* shorted SrRuO₃(001)/BaTiO₃(001)/SrRuO₃(001) MFM stack (tetragonal P4mm ferroelectric, SrO electrode termination), 21 cation planes thick, ending in TiO2, cubic perovskite SrRuO3 strained to fit the film, abrupt single-domain model, planes counted from the interface that the polarization points away from: r2SCAN+rVV10 (remark: not checked against measurements) out-of-plane polar cation-anion offset in cation plane 19 0.10 Å, out-of-plane polar cation-anion offset in cation plane 20 0.09 Å, out-of-plane polar cation-anion offset in cation plane 21 0.06 Å